Compound, Symmetry, Case, Functional, Remark, Base-10 logarithm of the number of vacancies per host atom needed to bind half of the carbon atoms at 100 °C, Base-10 logarithm of the number of vacancies per host atom needed to bind half of the carbon atoms at 400 °C, Base-10 logarithm of the number of vacancies per host atom needed to bind half of the carbon atoms at 800 °C
NbN, P-6m2, C bound to the N vacancy, r²SCAN+rVV10 on rescaled r²SCAN geometries, not checked against measurements, -109.9, -60.8, -38.0
RuTi, Pm-3m, C trapped at a vacancy of Ru, RPBE on rescaled r²SCAN geometries, not checked against measurements, -12.5, -7.2, -4.7